DFT results

Crystal; Method; Result
Si hopping along O-Si⁴⁺-O at a rough Si(001)/SiO2 interface (around 22: Si-O-Si 145° and 130°); r2SCAN (VASP, on a learned potential's structure, repeats: 2x2x1); E_f (relative to the atom in c-Si) 4.63 eV
Ge moving from one O to the next past their shared Si⁴⁺ in model A of non-crystalline SiO₂ (around site 9, with Si-O-Si angles of 123° and 127°); HSE06; E_f (relative to the atom in c-Si) 3.79 eV
Sb hop in model C, entry 30 (thick Si(001)/SiO₂ interface, path Si(0)-Si(+2)-O, r(Si-Si) = 2.33 Å, θ(Si-O-Si) = 141°); HSE06 (CP2K, on relaxed structures, auxiliary basis: admm-tz2p); E_f (relative to the atom in c-Si) 3.34 eV
boron diffusion via Si⁰-Si³⁺-O in the rough Si(001)/SiO₂ interface model (entry 19, d(Si-Si) = 2.35 Å, ∠Si-O-Si = 140°); HSE06; "E_f (relative to the atom in c-Si) 1.88 eV; net energy change on hopping 1.17 eV; energy barrier for the hop 2.26 eV"
arsenic diffusion step along Si³⁺-NH-Si³⁺, with NH in place of the bridging oxygen, at the model G interface between (110) silicon and SiO₂ (crossing 4, Si-O-Si bond angle of 125°); HSE06; E_f (relative to the atom in c-Si) 5.10 eV
N hopping along Si³⁺-O-Si³⁺ at a thick Si(001)/SiO2 interface, model B (across 26: Si-O-Si 146°); HSE06; "E_f (relative to the atom in c-Si) 2.94 eV; net energy change on hopping -0.110 eV; energy barrier for the hop 0 eV"